Crystal	Space group	Method	Mean distance from Hg to its 2 nearest neighbours [Å]	Mean distance from Cd to its 2 nearest neighbours [Å]
monoclinic Mg3CdHg2S6	C2/m	DFT-PBEsol	2.307	2.306
CsCdHgGaSe4	C2	DFT-r2SCAN	2.490	2.505
monoclinic Mg3Cd2HgS6	C2/m	DFT-PBEsol	2.310	2.307